DFT results

Q: What does rev-vdW-DF2 give for Rh(111): Rh(CH3C(O)CHC(CH2)O)(CO)2* -> Rh(CO)2* + CH3C(O)CHC(CH2)O* (remark: DFT didn't follow the whole path)?
A: The Rh-O bond length in the transition state (breaking bond) is 2.11 angstrom, the magnitude of the TS imaginary frequency with the slab atoms held fixed is 80 cm^-1, the total net Bader charge of the adsorbed species in the TS geometry is -0.58 e and the ZPVE correction to the forward barrier height is -0.05 eV.